## Si (silicon), (111)-oriented surface, H-terminated 12.6 Å slab
rSCAN results
remark: doubtful: it includes the strain energy of another functional's geometry
E_surf with the bulk solid and H2 molecules as reference states: 0.099 J/m²

## InGa2As3 (Imm2), (100)-oriented surface, 8.1 Å thick
DFT-LDA results
average nearest-neighbor distance ⟨d_NN⟩: 2.454 Å
height difference between the highest and lowest nuclei in the film: 6.730 Å
minimum interatomic distance: 2.414 Å

## AuAlO2 (R-3m), Va_Al⁰ defect, 28-atom host supercell, chemical potentials taken from the elemental phases
PET-OMat-S (machine-learned potential) results
formation enthalpy: 7.70 eV

## Ga2AlB2P5 (R3m), (11-20) surface, 3.6 Å film
PBE+D3(BJ) results
remark: doubtful: it includes the strain energy of another functional's geometry
surface energy per unit area: 0.76 J/m²